P2 adsorbed on the Ru(0001) surface by optB88-vdW//rev-vdW-DF2 (remark: the same calculation in rev-vdW-DF2 missed its lab check; a pose with a barely broken bond is lower; some starts fell apart, so it may be short-lived) -> formation energy w.r.t. PH<sub>3</sub>(g) + H<sub>2</sub>(g) -3.41 eV